Al1 H6 Nd1(11-20) in R-3m, thickness t = 6.3 Å
functional: HSE06
remark: doubtful: this k-mesh is coarse for a metal
ionization potential (IP): 6.17 eV